Computed values

r²SCAN gives S8 Ti1 V3 (P6₃mc) a principal EFG component V_zz at the Ti site of 0.27 ×10²¹ V/m², an EFG asymmetry (Ti) of 0.00, an absolute value of the nuclear quadrupole coupling constant of titanium of 1.64 MHz, a highest pure quadrupole resonance frequency of titanium of 0.352 MHz, a principal EFG component V_zz at the V site of -2.69 ×10²¹ V/m² and an EFG asymmetry (V) of 0.07. r2SCAN+U predicts that MnInO3 (P21/m) has a principal EFG component V_zz at the Mn site of 5.42 ×10²¹ V/m², an EFG asymmetry (Mn) of 0.28, an absolute value of the nuclear quadrupole coupling constant of manganese of 43.2 MHz, a highest pure quadrupole resonance frequency of manganese of 12.8 MHz, a principal EFG component V_zz at the In site of 10.9 ×10²¹ V/m² and an EFG asymmetry (In) of 0.50. r²SCAN gives Ca1 Cl1 Eu1 N1 (R3m) a principal EFG component V_zz at the Cl site of 2.46 ×10²¹ V/m², an EFG asymmetry (Cl) of 0.00, an absolute value of the nuclear quadrupole coupling constant of chlorine of 4.85 MHz and a highest pure quadrupole resonance frequency of chlorine of 2.43 MHz. r²SCAN predicts that N4 Sc1 Y2 Zr1 (P2/m) has a principal EFG component V_zz at the Sc site of 0.51 ×10²¹ V/m², an EFG asymmetry (Sc) of 0.29, an absolute value of the nuclear quadrupole coupling constant of scandium of 2.74 MHz, a highest pure quadrupole resonance frequency of scandium of 0.582 MHz, a principal EFG component V_zz at the Zr site of 1.57 ×10²¹ V/m² and an EFG asymmetry (Zr) of 0.99. r²SCAN predicts that Mo4 Ti1 V1 (C2/m) has a principal EFG component V_zz at the Ti site of 0.45 ×10²¹ V/m², an EFG asymmetry (Ti) of 0.16, an absolute value of the nuclear quadrupole coupling constant of titanium of 2.70 MHz, a highest pure quadrupole resonance frequency of titanium of 0.576 MHz, a principal EFG component V_zz at the V site of -0.46 ×10²¹ V/m² and an EFG asymmetry (V) of 0.61. r²SCAN gives ScMg2Pd2 (C2/m) a principal EFG component V_zz at the Sc site of 4.17 ×10²¹ V/m², an EFG asymmetry (Sc) of 0.10, an absolute value of the nuclear quadrupole coupling constant of scandium of 22.2 MHz, a highest pure quadrupole resonance frequency of scandium of 4.75 MHz, a principal EFG component V_zz at the Mg site of 0.37 ×10²¹ V/m² and an EFG asymmetry (Mg) of 0.52. r2SCAN+U+rVV10 gives Br6 Li1 Mo1 (C2/m) a principal EFG component V_zz at the Li site of 0.163 ×10²¹ V/m², an EFG asymmetry (Li) of 0.05, an absolute value of the nuclear quadrupole coupling constant of lithium of 0.158 MHz, a highest pure quadrupole resonance frequency of lithium of 0.079 MHz, a principal EFG component V_zz at the Mo site of 10.2 ×10²¹ V/m² and an EFG asymmetry (Mo) of 0.06. r²SCAN gives Ce1 Mn1 N1 O1 (Pmc2₁) a principal EFG component V_zz at the Mn site of -2.92 ×10²¹ V/m², an EFG asymmetry (Mn) of 0.59, an absolute value of the nuclear quadrupole coupling constant of manganese of 23.3 MHz, a highest pure quadrupole resonance frequency of manganese of 6.59 MHz, a principal EFG component V_zz at the O site of 3.78 ×10²¹ V/m² and an EFG asymmetry (O) of 0.49.